First-principles data

r2SCAN on HSE06 geometries run on monoclinic HfO₂, Si-N pair (Si_Hf–Nᵢ), charge +2, spin 1/2, about C1 symmetry, nucleus: O with 1 Si at 1.64 Å and 2 Hf at 2.08 to 2.15 Å, 2.68 Å from the atom with the most spin finished: quadrupole coupling eQVzz/h of ¹⁷O = -3.13 MHz, net spin on the atom (in its Voronoi cell) = 0.014 electrons
r2SCAN on HSE06 geometries run on HfZrO₄ in Pc, No. 7, Y-vacancy pair (Y_Zr–V_O), polar orthorhombic phase, Hf and Zr in alternate (001) planes, charge +2, spin 1/2, on the O site with 1 Hf and 2 Zr at a mean 2.11 Å, about C1 symmetry, nucleus: O with 1 Zr at 2.13 Å, 2 Hf at 2.18 Å and 1 Y at 2.79 Å, 2.62 Å from the atom with the most spin finished: quadrupole coupling eQVzz/h of ¹⁷O = -1.59 MHz, net spin on the atom (in its Voronoi cell) = 0.042 electrons
r2SCAN on HSE06 geometries run on c-In₂O₃, Zn-F pair (Zn_In–Fᵢ), charge -1, spin 1/2, on the In site with 6 O at a mean 2.18 Å, about C1 symmetry, nucleus: O with 3 In at 2.11 to 2.17 Å and 1 Zn at 2.28 Å, 2.63 Å from the atom with the most spin (remark: the sign means little, as η is near 1) finished: quadrupole coupling eQVzz/h of ¹⁷O = 0.77 MHz
r2SCAN on HSE06 geometries run on alpha-Al₂O₃ in R3̄c, No. 167, C-Ge pair (C_Al–Ge_Al), charge -1, spin 1/2, about C3 symmetry, nucleus: O with 4 Al at 1.84 to 1.98 Å, 4.13 Å from the atom with the most spin, mean of 3 alike (remark: this charge is never the stable one) finished: quadrupole coupling eQVzz/h of ¹⁷O = 2.20 MHz, net spin on the atom (in its Voronoi cell) = 0.004 electrons
r2SCAN on HSE06 geometries run on alpha-quartz SiO₂ in P3₂21, No. 154, As-Ga pair (As_Si–Ga_Si), charge +1, spin 1/2, about C1 symmetry, nucleus: O with 2 Si at 1.59 to 1.63 Å, 2.55 Å from the atom with the most spin (remark: HSE06, which gave the structure, may spread the hole too far) finished: quadrupole coupling eQVzz/h of ¹⁷O = -4.49 MHz, net spin on the atom (in its Voronoi cell) = 0.076 electrons
r2SCAN on HSE06 geometries run on monoclinic ZrO₂, Al-Ge pair (Al_Zr–Ge_Zr), charge 0, spin 1/2, about C1 symmetry, nucleus: O with 1 Al at 1.96 Å and 2 Zr at 2.02 to 2.04 Å, 2.5 Å from the atom with the most spin (remark: a lower, rearranged state exists) finished: quadrupole coupling eQVzz/h of ¹⁷O = -0.64 MHz, net spin on the atom (in its Voronoi cell) = 0.053 electrons
r2SCAN on HSE06 geometries run on beta-Ga₂O₃, Ir substitutional on Ga, charge +1, spin 1/2, on the Ga site with 6 O at a mean 2.00 Å, about Cs symmetry, nucleus: O with 2 Ga at 1.86 to 1.98 Å and 1 Ir at 1.99 Å, 1.99 Å from the atom with the most spin, mean of 2 alike finished: quadrupole coupling eQVzz/h of ¹⁷O = 5.80 MHz, net spin on the atom (in its Voronoi cell) = 0.047 electrons
r2SCAN on HSE06 geometries run on rutile (TiO₂), Al-H pair (Al_Ti–Hᵢ), charge +1, spin 1/2, about C1 symmetry, nucleus: O with 2 Ti at 1.86 to 2.06 Å and 1 Al at 1.90 Å, 2.66 Å from the atom with the most spin finished: quadrupole coupling eQVzz/h of ¹⁷O = -1.77 MHz, net spin on the atom (in its Voronoi cell) = 0.038 electrons
r2SCAN on HSE06 geometries run on C-type Y₂O₃, Si-vacancy pair (Si_Y–V_O), charge +2, spin 1/2, on the Y site with 6 O at a mean 2.28 Å, about C1 symmetry, nucleus: O with 1 Si at 1.68 Å and 3 Y at 2.51 to 2.80 Å, 4.21 Å from the atom with the most spin finished: quadrupole coupling eQVzz/h of ¹⁷O = -3.95 MHz, net spin on the atom (in its Voronoi cell) = 0.029 electrons
r2SCAN on HSE06 geometries run on wurtzite GaN in P63mc, Li on Ga's site next to O on N's site, charge +1, spin 1, about C1 symmetry, nucleus: O with 1 Li at 1.91 Å and 3 Ga at 1.95 to 1.98 Å, part of the defect, 3.45 Å from the atom with the most spin finished: quadrupole coupling eQVzz/h of ¹⁷O = 4.07 MHz, net spin on the atom (in its Voronoi cell) = 0.007 electrons
r2SCAN on HSE06 geometries run on antiferrodistortive SrTiO₃, Tc substitutional on Ti, charge -1, spin 1, about C2h symmetry, nucleus: O with 1 Ti at 1.86 Å, 1 Tc at 2.02 Å and 4 Sr at 2.75 to 2.80 Å, 2.02 Å from the atom with the most spin, mean of 2 alike (remark: some of the distortion may be the host's own) finished: quadrupole coupling eQVzz/h of ¹⁷O = -2.06 MHz, net spin on the atom (in its Voronoi cell) = 0.056 electrons